DFT results

## Ti3VO8 (Immm, orthorhombic)
DFT (r2SCAN) results
V/N: 10.3 Å^3/atom

## TaMn (Pm-3m, cubic)
DFT (PBEsol) results
V/N: 13.9 Å^3/atom